* HfRhGa4 in Cmcm: r²SCAN Hf 5d PDOS at EF (states/eV/Hf atom) 0.60, Rh 4d PDOS at EF (states/eV/Rh atom) 0.28, Ga 4s PDOS at EF (states/eV/Ga atom) 0.033, Ga 4p PDOS at EF (states/eV/Ga atom) 0.15
* HfZrNi2Sn2 in Pm: HSE theoretical smallest direct gap 0.52 eV, bandgap calculated with spin–orbit coupling (SOC) 0.49 eV, theoretical minimum vertical band gap in the presence of SOC 0.49 eV
* Na5BiSe4 in Immm: r2SCAN shifted to the HSE06 gap with spin–orbit coupling long-wavelength index of refraction 2.56, ε∞ 6.53, refractive index at a wavelength of 589 nm 3.16, zero-frequency electronic birefringence Δn(0) 0.103, birefringence Δn at 589 nm 0.478, absorption threshold for vertical transitions at α = 1 μm⁻¹ 1.74 eV
* CaAuGa2Al in Imm2: r²SCAN Ca 3d PDOS at EF (states/eV/Ca atom) 0.25, Au 5d PDOS at EF (states/eV/Au atom) 0.080, Ga 4s PDOS at EF (states/eV/Ga atom) 0.032, Ga 4p PDOS at EF (states/eV/Ga atom) 0.35, Al 3p PDOS at EF (states/eV/Al atom) 0.28
* ScWN3 in R3c: r²SCAN (remark: elastically unstable) single-crystal elastic constant C11 394 GPa, single-crystal elastic constant C12 186 GPa, single-crystal elastic constant C13 114 GPa, single-crystal elastic constant C33 261 GPa, single-crystal elastic constant C44 9.6 GPa, single-crystal elastic constant C14 50.7 GPa
* KCuZrTeSe2 in Cmcm: r2SCAN+rVV10 shortest Cu–Se bond length 2.41 Å, shortest Cu–Te bond length 2.58 Å, shortest Zr–Se bond length 2.72 Å, shortest K–Se bond length 3.29 Å
* Ca2LaTi2O7 in I4/mmm: r2SCAN+U magnetic moment per atom 0.0 Bohr magnetons per atom
* Ca(SCN)2·2H2O in Pnma: HSE theoretical smallest direct gap 5.20 eV, bandgap calculated with spin–orbit coupling (SOC) 5.20 eV
* Tl3SnV2F9 in P-3m1: r2SCAN+U avg. Bader charge (Tl) 0.86 e, avg. Bader charge (Sn) 1.68 e, avg. Bader charge (V) 1.62 e, avg. Bader charge (F) -0.83 e
* Ca2HfWO6 in P21/c: r2SCAN+U size of the spin moment per tungsten atom with spin-orbit interaction included 0.90 Bohr magnetons
* Ca3LaSn12 in P4/mmm: r²SCAN plasma frequency 4.93 eV, Fermi velocity vF (rms) 7.98 ×10⁵ m/s, product of electrical resistivity ρ and carrier mean free path λ 17.4 ×10⁻¹⁶ Ω m², minimum unscreened plasma frequency 4.87 eV, ωp,max 5.07 eV, ρλ product along the best axis 16.7 ×10⁻¹⁶ Ω m²
* NaCr2Cl6 in C2/m: r2SCAN with spin–orbit coupling MAE per unit volume 0.054 MJ/m³, magnetocrystalline anisotropy energy 0.035 meV per magnetic atom, spin magnetization 0.39 T
* BiGaAlSe4 in P4/nnc: r2SCAN+rVV10 B/G ratio 1.25, longitudinal sound velocity 3.14 km/s, transverse elastic wave velocity vt 1.95 km/s, average acoustic velocity 2.15 km/s, T_Debye 214 K, theoretical minimum κL 0.44 W/m·K
* Hf3Ni2IrGa3 in P-62m: r²SCAN Hf 5d PDOS at EF (states/eV/Hf atom) 0.58, Ni 3d PDOS at EF (states/eV/Ni atom) 0.34, Ir 5d PDOS at EF (states/eV/Ir atom) 0.49, Ga 4s PDOS at EF (states/eV/Ga atom) 0.012, Ga 4p PDOS at EF (states/eV/Ga atom) 0.32
* NbRhB3 in Cmcm: r²SCAN intensity reflection coefficient at 450 nm 52 %, intensity reflection coefficient at 550 nm 56 %, intensity reflection coefficient at 633 nm 55 %, intensity reflection coefficient at 650 nm 55 %
* Hf2Ti3C4 in C2/m: r²SCAN avg. Bader charge (Hf) 1.50 e, avg. Bader charge (Ti) 1.68 e, avg. Bader charge (C) -2.01 e
* (NH4)2TcCl6 in Fm-3m: HSE theoretical smallest direct gap 3.24 eV
* CuAu-ordered Ga2SbAs: r2SCAN+rVV10 shifted to the HSE06 gap refractive index perpendicular to the c axis at 589 nm 4.42, RI at 589 nm (along c) 4.38
* La6PtS5 in C2/m: r2SCAN+rVV10 (ρλ)_max (worst transport axis) 51.7 ×10⁻¹⁶ Ω m²
* RaSe3 in P-421m: r2SCAN+rVV10 electron effective mass m* 0.53 mₑ
* CoInGaO4 in Imma: r2SCAN+U maximum integrated spin magnetization within an atomic sphere 2.63 Bohr magnetons, energy difference E_non-AM − EAM between the most stable non-altermagnetic and altermagnetic orders -6.2 meV per magnetic atom
* Ti3AuC in Cmcm: r²SCAN Ti 3d PDOS at EF (states/eV/Ti atom) 0.88, Au 5d PDOS at EF (states/eV/Au atom) 0.13, C 2p PDOS at EF (states/eV/C atom) 0.056
* NiFeCrO4 in P4122: r2SCAN+U DOS effective mass md* of the conduction band 9.8 mₑ, effective DOS Nc (T = 300 K) 7.6e+20 cm^-3, splitting between the lowest CB and the next like-spin CB 0.00 eV, exchange splitting between the conduction band minima of the two spin channels 1.47 eV, hole effective mass 7.9 mₑ, density of states effective mass of holes 8.5 mₑ
* Cs2PtSe2 in Immm: r2SCAN with spin–orbit coupling valence-band spin splitting Δv 0.00 meV, valence-band spin-splitting constant 0.00 eV Å, conduction-band spin splitting 0.00 meV, conduction band spin splitting parameter αc 0.00 eV Å
* C7H12N4O3S in P21: r2SCAN+rVV10 2p orbital population per N atom (occupied states) 4.0, occupied N 2p band centre relative to the VBM -5.20 eV, 3p orbital population per S atom (occupied states) 1.5, occupied S 3p band centre relative to the VBM -7.74 eV
* Au3In2Sn in Immm: r²SCAN imaginary part of the dielectric constant due to interband transitions at 3 eV 4.7, imaginary part of the dielectric constant due to interband transitions at 5 eV 3.4
* YAg5Cl8 in I-4: r2SCAN with spin–orbit coupling valence-band spin splitting Δv 20 meV, conduction-band spin splitting 0.00 meV
* SrCaZr2O6 in Cmmm: r²SCAN cell volume per atom 14 A^3/atom
* La2Au3Ga4Ge in P-4m2: r²SCAN heat of formation -0.7 eV atom⁻¹
* BeSe2O5 in P-1: HSE theoretical band-gap energy 4.8 eV
* MgHfRuRh in F-43m: r²SCAN plasma frequency 5.85 eV, Fermi velocity vF (rms) 6.11 ×10⁵ m/s, product of electrical resistivity ρ and carrier mean free path λ 9.24 ×10⁻¹⁶ Ω m²
* Rb2InBr5 in I4mm: r2SCAN+rVV10 shifted to the HSE06 gap long-wavelength index of refraction 1.75, ε∞ 3.06, refractive index at a wavelength of 589 nm 1.79, zero-frequency electronic birefringence Δn(0) 0.064, birefringence Δn at 589 nm 0.077, Abbe no. 22